Computed values

| Compound | Case | Theory | Remark | Shortest N(adsorbate)-Ge(surface) bond length [Å] | Largest change in d(N–H) from the free to the adsorbed molecule [Å] |
|---|---|---|---|---|---|
| NH2 on 1 ML H-capped Ge(111) (one H atop each top Ge) | coverage 0.80 × 10¹⁴ cm⁻², molecular state | r²SCAN+rVV10 | at best metastable, as a reacted form is lower in r2SCAN+rVV10; a bond of the surface opens | 1.90 | -0.010 |